Simulation summary

LDA+SOC run on WMoS4, freestanding sheet finished: conduction band minimum below the vacuum level = 4.30 eV
PBEsol+D3(BJ) run on Tl2Ga2SeSTe2, freestanding sheet (remark: doubtful) finished: conduction band minimum below the vacuum level = 4.12 eV
LDA run on InBr, sheet finished: conduction band minimum below the vacuum level = 3.05 eV
PBE run on ScFeCl6, freestanding sheet, +2% equibiaxial in-plane strain finished: conduction band minimum below the vacuum level = 6.51 eV
PBEsol run on Sb2SeTe2, freestanding sheet, +1.6% equibiaxial in-plane strain (remark: doubtful) finished: conduction band minimum below the vacuum level = 4.39 eV
SCAN run on WSSe, freestanding sheet, +1% equibiaxial in-plane strain (remark: doubtful) finished: conduction band minimum below the vacuum level = 4.35 eV
PBEsol run on ZrAsBr, freestanding sheet, uniaxially strained in-plane by +1.2%, normal to a shortest lattice vector (remark: doubtful) finished: conduction band minimum below the vacuum level = 3.58 eV
BLYP run on TiSTe, freestanding sheet, +1% uniaxial strain along the shortest lattice vector (remark: doubtful) finished: conduction band minimum below the vacuum level = 4.65 eV